intermetallic Mo4Re in I4/m by LDA => density of states within about 0.2 eV of the Fermi energy 0.853 states/eV per atom
intermetallic TiZnAl in P63/mmc, [1-100] axis strained uniaxially by -2% by BLYP (remark: doubtful) => density of states within about 0.2 eV of the Fermi energy 0.523 states/eV per atom
MgVCl6 in R-3 by GAM => density of states within about 0.2 eV of the Fermi energy 0.699 states/eV per atom, near-EF spin polarization 100 %, maximum site-projected spin moment 1.312 μB
intermetallic Li3MgIn4 in P-4m2 by r²SCAN => density of states within about 0.2 eV of the Fermi energy 0.332 states/eV per atom